At the QSGW with the vertex level, rock-salt AgF in Fm-3m shows an Eg (QSGW with vertex corrections) of 3.06 eV and a smallest direct gap in vertex-corrected quasiparticle self-consistent GW of 4.67 eV. Experimentally, it has a band gap of 2.8 eV (rocksalt, indirect) and a smallest direct gap of 4.63 eV (single crystal, direct transition at zone centre).
According to QSGW with the vertex, rock-salt CsH in Fm-3m has an Eg (QSGW with vertex corrections) of 4.58 eV and a smallest direct gap in vertex-corrected quasiparticle self-consistent GW of 4.58 eV. Experiment gives it a band gap of 4.4 eV (at zero pressure).
At the QSGW with the vertex level, RbLaSe₂ in #166 shows an Eg (QSGW with vertex corrections) of 3.76 eV and a smallest direct gap in vertex-corrected quasiparticle self-consistent GW of 4.16 eV.